When the ligand transfer F* + AlCl(CH3)2 → CH3* + AlFCl(CH3), which hands CH3 to a top Zr atom (originally bonded to 6 F) on β-ZrF4 (-111) surface (1.80 nm² cell) is calculated with r2SCAN+rVV10, the interatomic C-Zr distance in the activated complex (bond made by the reaction) is 2.30 Å, the interatomic Al-F distance in the activated complex (bond made by the reaction) is 1.76 Å, the interatomic Al-C distance in the activated complex (bond cleaved by the reaction) is 2.74 Å, the interatomic F-Zr distance in the activated complex (bond cleaved by the reaction) is 2.18 Å and the lower bound on the imaginary-mode wavenumber of the transition state is 94 1/cm.